## CuAl2-type iron distannide
BEEF-vdW results
mass density: 8.27 g/cm3
energy relative to competing phases: 52 meV atom⁻¹
D(E$_F$): 0.26 per eV per atom

## La-Pt-Sn compound La$_3$PtSn [Pnma]
r²SCAN results
mass density: 7.73 g/cm3
energy relative to competing phases: 17 meV atom⁻¹
atomization energy per atom: 5.12 eV/atom
D(E$_F$): 0.82 per eV per atom